DFT results

MoTiN2 (space group P-3m1), on the lattice of HfMoN2 by WC => mean Fermi speed 3.408 10⁵ m/s
Al2In4As5Sb (space group Cm), +2% biaxial strain in the (100) plane by PBEsol => atomic volume 28 Å^3/atom
Ba3RhNbO7 (space group I4mm) by PBEsol (remark: doubtful) => density of electronic states g(E) within roughly 0.4 eV on either side of the Fermi level 0.225 states/eV per atom
tetragonal GeO2 by rVV10 => theoretical minimum vertical band gap 1.095 eV [expt.: band gap 4.6 eV (rutile)]
SnCs2BrClI4 (space group I4mm), +3% biaxial strain in the (001) plane by MS2 (remark: doubtful) => hole eff. mass (directional harmonic avg.) 1.008 m0
In2PSb (space group R-3m) by BLYP (remark: doubtful) => mean Fermi speed 8.758 10⁵ m/s
Mg2SnBr6, sheet, -0.8% biaxial strain in its plane by r2SCAN+rVV10 => theoretical electronic band gap 3.1 eV
TeMoO6 (space group P4/mmm) by PBE => atomic volume 14 Å^3/atom
Cu2CdO4 (space group I41/amd) by LDA => a-axis lattice constant 5.429 Å, density 6.210 g/cc, mean nearest-neighbor separation 1.869 Å, shortest Cu–X distance (X any atom) 1.822 Å
H2O (space group P42nm), +2.4% uniaxial strain along [001] by HSE06 => theoretical minimum vertical band gap 7.614 eV [expt.: unstrained H2O (ice, P63/mmc): optical gap 7.4 eV (ultraviolet absorption edge)]
SnNiCu2 (space group Amm2), -2.4% uniaxial strain along [010] by SevenNet-0 (machine-learned potential) => energy relative to the unstrained structure 2.052 meV per atom, uniaxial stress (tension positive) -2.043 GPa
GaInSb2 (space group P3m1) by PBEsol => atomic volume 32 Å^3/atom